crystal	space group	functional	remark	ΔE<sub>f</sub> [eV per atom]
PtCo2Si6	Immm	SevenNet-l3i5 (machine-learned potential)	-	-0.48
rhombohedral Mn<sub>3</sub>SnP	R-3m	r2SCAN	doubtful: it includes the strain energy of another functional's geometry	-0.10
HgZnS2	P3m1	MACE-MPA-0 (machine-learned potential)	-	-0.44
hexagonal NiCuSn<sub>2</sub>	P-6m2	PBEsol	-	-0.20
tetragonal Cs<sub>2</sub>RbI<sub>3</sub>	I4/mmm	r2SCAN+D3(BJ)	doubtful: it includes the strain energy of another functional's geometry	-1.96
orthorhombic In<sub>2</sub>TeN	Imma	r2SCAN	-	0.24
rhombohedral ordered Sc<sub>0.5</sub>Ga<sub>0.5</sub>N	R-3m	PET-OMat-S+D3(BJ) (machine-learned potential)	-	-1.13
tetragonal ordered W<sub>0.875</sub>Mo<sub>0.125</sub>	P-4m2	PBE	-	0.09
tetragonal KBiZr<sub>2</sub>O<sub>6</sub>	I-42m	r2SCAN+rVV10	-	-2.84
monoclinic YScBN<sub>3</sub>	C2/m	r2SCAN	-	-1.44
trigonal YScAlN<sub>3</sub>	P3m1	PBE	-	-1.47
trigonal YGa<sub>2</sub>N<sub>3</sub>	P3m1	PET-OMat-S (machine-learned potential)	-	-0.69